Computed values

[AM05] Cr₄NbTa (space group I4̄m2, tetragonal): density of states within about 0.4 eV of the Fermi level = 1.091 states/eV per atom